compound	symmetry	case	functional	remark	result
SiH2I2* → SiHI2* + H* over Si-terminated NiSi2(111) in the presence of 5.2 CH2CHCH2 per nm²	-	in-plane cell area 1.15 nm²	r2SCAN+rVV10//rev-vdW-DF2	the same calculation in rev-vdW-DF2 missed its lab check on clean surfaces' barriers; the surface itself rearranges; the layer rearranges into a higher form than its reference, and a lower one may exist; the layer has a lower arrangement that the search missed; the search may have missed a lower arrangement of the layer; the barrier may be too low, as DFT didn't follow the whole path	reverse activation energy relative to the separately adsorbed products 1.32 eV
V_O + 2 H near the a-Al2O3/a-SiO2 interface	-	at a depth of 2.6 Å in amorphous Al2O3 from interface 1	DFT (r2SCAN)	one site in one model; the passivant doesn't stay bonded at the defect; not checked against measurements	Eb relative to 2 free H atoms (positive if bound), at fixed charge q = +1 4.09 eV
the reaction CNH2* → CNH* + H* on Mo/Si-terminated tetragonal MoSi2(110)	-	-	rev-vdW-DF2	not checked against measurements	energy of reaction with all species adsorbed separately 0.59 eV
monoclinic hafnium oxide	P21/c, #14	C–W complex (C(O)–W(Hf)), charge -2, spin 1, on the O site with 4 Hf at a mean 2.20 Å, about C1 symmetry, nucleus: W with 1 C at 2.04 Å and 6 O at 2.07 to 2.23 Å, part of the defect and with the most spin	hybrid DFT (HSE06)	transition-metal guests' couplings missed their lab check; much of the isotropic part may be the PAW potential's error; the PAW potential made test molecules' isotropic parts too large; the orbital term is left out, and may be large; the isotropic part lacks core polarization; in a test radical the isotropic part was over 25% off the all-electron value	¹⁸³W isotropic hyperfine coupling constant -159 MHz
clean TiN(100)	-	band of the antisymmetric Hf-Cl stretch of Cl bonded to Hf and Ti (one mode per cell) at the reacting site after the step HfCl4 → HfCl3* + Cl*, in-plane cell area of 1.2 nm²	DFT (PBEsol)	such values missed their lab check in r2SCAN+rVV10; the product may have lower forms	harmonic vibrational frequency 352 1/cm
Y-doped polar orthorhombic HfO2 (Pca2₁) with Y on 6.25% of cation sites and charge-compensating vacancies on 1.56% of O sites	-	(001) film, +3% biaxial strain, one Hf30Y2O63 SQS, lowest-barrier unconstrained switching path found, 32 f.u.	r2SCAN+rVV10	-	transition-state cell volume normalised by the number of cation sites 35.08 Å3; calculated band gap Eg (at the transition state) 3.89 eV
polar o-phase (Pca21) Hf0.5Zr0.5O2 (001) film with 6 layers of metal ions and vacuum on both sides	-	polarization parallel to c, Hf and Zr on alternate planes, 1×2 cell, 2 × (OH⁻ added at the polarization's positive face, H⁺ added at its negative face), 1 Zn substituting Hf and 1 O vacancy per 53 Å² cell, dopants in the outermost cation layer at the polarization's negative face	r2SCAN+rVV10	not checked against measurements; includes a lasting rearrangement of the host; sensitive to the arrangement of H	doping-induced change in the vacuum level difference (positive polar surface minus negative polar surface) -0.89 eV
interstitial C defect in the near-interface region of model 2 of the SiO2/Si(001) stack	-	1.3 Å into Si from interface 1, 3 Si bonds at q = +1, 3 Si bonds at q = -2	DFT (r2SCAN)	one site in one model; includes a wider rearrangement of the stack; the defect moves or rebonds away from this site; the same calculation in HSE06 missed its lab check	defect effective U parameter centered on charge state 0 1.27 eV
amorphous In-Ga-O with In:Ga = 1:2	-	O atom (bonded to 1 In and 3 Ga; to 1 In and 2 Ga without the defect; 2.99 Å from the defect) at an O vacancy holding two H (charge 0; as two H on metals; the missing O was bonded to 3 Ga; nearest metals Ga at 1.9 Å, Ga at 2.3 Å, Ga at 2.4 Å, Ga at 2.9 Å and Ga at 3.0 Å)	DFT (r2SCAN)	such values missed their lab check; a learned potential made the glass	¹⁷O C_Q 3.44 MHz; quadrupolar asymmetry 0.21
the reaction Rh(CH2CHCHCH2)(Cp)* → Rh(CH2CHCHCH)(Cp)* + H* on Rh(100)	-	-	RPBE//rev-vdW-DF2	this method puts whole depositions too far uphill; an adsorbate's ring lies on the surface, and has nearly left its metal	energy of reaction with all species adsorbed separately -0.17 eV
4H-silicon carbide	P63mc, #186	vacancy–H complex (Vac(Si)–H(i)), at a hexagonal (h) Si lattice site, total spin moment 2 μB in the -1 charge state and 1 μB in the -2 charge state, a metastable rather than ground state in the -2 charge state	DFT (r2SCAN)	the spin is unsure; this method missed its lab check	double acceptor level (-/2-) above Ev 1.95 eV; double acceptor level (-/2-) below Ec 0.66 eV
pristine RuAl(110)	-	ordered monolayer of the thiol C12H23F3S (R-SH → RS* + ½ H2, R = 12,12,12-trifluorododecyl), 3.99 × 10¹⁴ molecules/cm², 1 per cell	rev-vdW-DF2	this kind of calculation missed its lab check; r2SCAN+rVV10's magnetism here may be an artefact	monolayer height, measured from the uncoated surface's highest atom to the molecules' highest atom with H omitted 14.3 Å
α-cristobalite SiO2(101) surface with 4.9 single silanol groups/nm²	-	reaction O-BCl2* + H2O2 → O-BCl(OOH)* + HCl (co-reactant's ligand exchange; following O-H* + BCl3 → O-BCl2* + HCl; the grafted B is bonded to one O of the surface), in-plane supercell area of 1.63 nm²	HSE06-D3(BJ)//r2SCAN+rVV10 with a CCSD(T) cluster correction	not checked against measurements	E(pre-reaction complex) − E(surface) − E(gas-phase reactant) -0.77 eV; overall reaction energy ΔE (isolated reactants → isolated products) -0.44 eV; reaction energy from isolated reactants to adsorbed products (before desorption) -0.87 eV; desorption energy E_des of the gaseous product 0.43 eV
Si(111)-(2×2) adatom/rest-atom model + 3.9 HCl/nm² (adsorbed on the bare surface)	-	surface area of 1.53 nm² per cell	HSE06//r2SCAN+rVV10	a rebuilt layer, which a real surface needn't reach; r2SCAN+rVV10 missed its lab check on level shifts	E_HOMO of the slab's top half (vs. vacuum level) -5.75 eV; conduction band edge of the slab's upper half on the absolute (vacuum) scale -4.07 eV
fluorinated α-Al2O3(0001), with 15.3 F per nm²	-	ligand transfer F* + SiFCl3 → Cl* + SiF2Cl2, which hands Cl to a top Al atom (originally bonded to 3 O and 3 F), 1.37 nm² cell	r2SCAN+rVV10	-	r(Cl-Al) at the TS, bond formed 2.29 Å; r(Si-F) at the TS, bond formed 1.75 Å; interatomic Si-Cl distance in the activated complex (bond cleaved by the reaction) 2.67 Å; F–Al distance at the saddle point, shorter of two bonds broken by the reaction 2.01 Å; F-Al distance at the transition state, a bond that the reaction breaks, longer of two 2.52 Å; lower limit of the imaginary vibrational frequency at the transition state 140 1/cm
N2O* dissociation to NO* + N* on PF3/Ir(111) with 2.9 PF3 species/nm²	-	in-plane cell area 1.03 nm²	rev-vdW-DF2	not checked against measurements	energy of reaction with all species adsorbed separately -1.19 eV
the gas-phase ligand exchange Co(tmeda)Cl2 + AlH(CH3)2 → CoH(tmeda)Cl + Al(CH3)2Cl	-	tmeda: tetramethylethylenediamine	r2SCAN-D4//ωB97X-D3(BJ)	not checked against measurements	H(products) − H(reactants) at 298 K 3.7 kJ mol⁻¹
shorted MIM capacitor with a wurtzite Al0.67Sc0.33N(0001) dielectric and Pt(111) electrodes	-	8 cation planes thick, ordered alloy with zigzag chains of the rarer cation, fcc Pt strained to fit the film, abrupt single-domain model, polarized from bottom to top, with one added H atom in the layer of cation plane 7 from the bottom, one per 55 Å², neutral cell, planes counted from the interface that the polarization points away from	r2SCAN+rVV10	not checked against measurements	cation ⟨q_Bader⟩ in cation layer 1 2.23 e; cation ⟨q_Bader⟩ in cation layer 2 2.23 e; cation ⟨q_Bader⟩ in cation layer 3 2.23 e; cation ⟨q_Bader⟩ in cation layer 4 2.23 e; cation ⟨q_Bader⟩ in cation layer 5 2.23 e; cation ⟨q_Bader⟩ in cation layer 6 2.23 e
wurtzite-structure AlN containing 25 at.% calcium and 25 at.% tin relative to total cations	-	0 GPa, Al24Ca12Sn12N48 quasirandom supercell, single configuration	DFT (r2SCAN)	the same calculation in r2SCAN+rVV10 missed its lab check	thickness-extensional coupling factor squared, k_t² 9.2 %
tetragonal lead(II) titanate	-	substitutional Ce on the Pb site	r2SCAN with HSE06 band edges	a further charge may be stable; not checked against measurements	highest stable charge state 2 e
clean (0001) surface of cobalt	-	surface Co atom (bonded to H and 9 Co; level with the adsorbate-free surface's top heavy atom; one of 2 alike) beside the adsorbed product of the step AlHMe2 → AlMe2* + H*, adsorbed at a surface density of 1.19 × 10¹⁴ per cm²	r2SCAN+rVV10	the product may have lower forms	r(Co-H) 1.79 Å; length of the shortest cobalt–cobalt bond 2.41 Å; largest bonded Co–Co distance 2.48 Å
monoclinic zirconia	P21/c, #14	Ca–Nb complex (Ca(Zr)–Nb(Zr)), minimum-energy configuration at every charge state	DFT (r2SCAN)	not checked against measurements	lowest eigenvalue of the elastic dipole tensor in charge state -1, with the Fermi level at the VBM (positive for lattice expansion) 1.9 eV; second-largest principal value of the elastic dipole tensor Pij at q = -1 with the Fermi level at the valence band edge (positive sign for expansion) 2.3 eV; maximum eigenvalue of the elastic dipole tensor Pij for q = -1 and EF = E_VBM (positive = expansive) 8.4 eV
PH3 on unpassivated ZrN(100)	-	undissociated, 0.73 molecules/nm²	r2SCAN+rVV10	the program warned about an electronic state	shortest P-Zr bond length between adsorbate and surface 2.79 Å; maximum change in P–H bond length upon adsorption -0.001 Å
amorphous In-Ga-Zn oxide (In:Ga:Zn = 1:1:2)	-	O atom (neighbours Zn at 1.90 Å (which has 4 O), Zn at 1.92 Å (4 O), Zn at 1.97 Å (4 O), Zn at 2.05 Å (4 O)), defect-free, quenched sample 5, 1 eV broadening, energy scale calibrated to ZnO's measured peak	r2SCAN with a full core hole	not checked against measurements; a learned potential made the glass	O K-edge XAS peak cross-section (1st of 3 peaks) 1.07 Mb; peak absorption cross section at the oxygen K edge (2nd peak out of 3) 0.94 Mb; oxygen K-edge X-ray absorption cross section at peak 3 of 3 0.47 Mb
V2AlC	P63/mmc	Rh on V's site	optB86b-vdW on r2SCAN geometries	not checked against measurements	defect formation energy of dissolved Rh, chemical potentials fixed by bulk Rh and bulk V 1.27 eV
amorphous Ga-Zn-O with Ga:Zn = 1:5	-	O atom (bonded to 2 Ga and 2 Zn at 1.85 to 2.35 Å), quenched, defect-free, sample ID 4	DFT (r2SCAN)	such values missed their lab check; a learned potential made the glass; the sign means little, as η is near 1	¹⁷O C_Q -4.05 MHz; quadrupolar asymmetry 0.98
alpha-beryllium oxide	-	F–F complex (F(O)–F(O)), minimum-energy configuration at every charge state	DFT (r2SCAN)	not checked against measurements	relaxation volume ΔV_rel of the 0 charge state 8.7 Å3; rate of change of formation energy with (001) in-plane biaxial tensile strain at charge 0 -308 meV/%; rate of change of the formation energy with uniaxial-stress tensile strain along [100], q = 0, lowest value over orientations -156 meV/%; highest slope of formation energy vs. tensile strain among defect orientations, uniaxial stress along [100], charge 0 -91 meV/%
gaseous Y(NEtMe)2(OH)	-	name: bis(ethylmethylamido)(hydroxo)yttrium	binary-encounter-Bethe (BEB) theory on Hartree-Fock orbitals with an ωB97M-V threshold	not checked against measurements	σ_ion (total, electron impact, 50 eV) 25.4 Å²; σ_ion (total, electron impact, 70 eV) 27.1 Å²; σ_ion (total, electron impact, 100 eV) 26.6 Å²; σ_ion (total, electron impact, 200 eV) 21.3 Å²; σ_ion (total, electron impact, 500 eV) 12.6 Å²; σ_ion (total, electron impact, 1000 eV) 7.64 Å²
amorphous Si2N2O	-	reaction Si-N + H2S → Si-SH + H-N of one molecule with one Si-N bond, at the bond with the lowest transition state found	r2SCAN on r2SCAN+rVV10 geometries	barely checked against measurements; a learned potential made the glass; probably about 0.2 eV too low, to judge by coupled cluster on molecules; the attacked bond doesn't fully break	activation energy Ea from the lowest-energy pre-reaction state at the bond 0.87 eV
bare WC(0001), ending in W	-	ordered monolayer of the phosphonic acid C6H7O3P (R-PO(OH)2 → RPO3H* + ½ H2, R = phenyl), 3.42 × 10¹⁴ molecules/cm², 1 per cell	optB88-vdW on rev-vdW-DF2 geometries	not checked against measurements; noisy by about 0.05 eV	WF of the uncoated surface 5.07 eV
La2O3 (amorphous)	-	reaction La-O + NH3 → La-NH2 + H-O of one molecule with one La-O bond, attack at the La of one LaO7 unit, on a typical 2.34 Å bond whose leaving O is shared by 4 La at 96°, 102° and 102° to it	r2SCAN on r2SCAN+rVV10 geometries	the same calculation in r2SCAN+rVV10 missed its lab check on reaction energies; a learned potential made the glass; other bonds change too; the search is unsure in glasses with a metal; the attacked bond doesn't fully break	ΔE_rxn (vs. free molecule + empty glass, negative = favourable) 0.37 eV
cation-codoped polar orthorhombic ZrO2 containing Ge (3.12% of cation sites) and Sn (3.12% of cation sites)	-	fully relaxed (zero stress), one Zr30GeSnO64 SQS realization, single ferroelectric domain, Voigt axes 1 ∥ long lattice vector and 3 ∥ P counted from fluorite	DFT (LDA)	not checked against measurements	elastic constant C44 83 GPa; elastic constant C55 82 GPa; elastic constant C66 120 GPa